1. V2AlC MAX phase (P63/mmc), -0.5% biaxial strain in the (11-20) plane: MACE-MPA-0 (machine-learned potential) (remark: without LO-TO splitting) highest optical phonon frequency at Γ 535 cm-1